Calculations on O2 on -2%-strained Nb(110) at an oxygen coverage of 1/2 ML with HSE06 (our DFT code) yield a O2 dissociation barrier of 0.091 eV, a O2 dissociative adsorption energy of -8.24 eV and a work function before O2 arrives of 5.08 eV. Calculations on O2 on +2%-strained Ru(0001) at an oxygen coverage of 3/4 ML with PET-MAD (a learned potential) yield a O2 dissociation barrier of 0.00 eV and a O2 dissociative adsorption energy of -4.87 eV. With PET-MAD (a learned potential), we obtain for O2 on a one-atom-thick Au overlayer on Ir(111) with 3/8 ML of O adatoms at sites away from the pair a O2 dissociation barrier of 0.00 eV and a O2 dissociative adsorption energy of -2.03 eV. Calculations on O2 on monolayer osmium supported on technetium (0001) at a strain of -4.8% and an oxygen coverage of 3/4 monolayer with BEEF-vdW (Quantum ESPRESSO) yield a O2 dissociation barrier of 1.1 eV and a O2 dissociative adsorption energy of -1.74 eV.